1. tetragonal Co2LaB2 (I4/mmm): GGA-PBEsol atomic volume 12.8 Å3/atom
2. hexagonal molybdenum ditelluride, (11-20)-plane biaxial strain: +1.5%: HISS calculated band-gap energy 1.28 eV [observed: unstrained MoTe2 (2H, P63/mmc): band gap 1.0 eV (indirect, bulk)]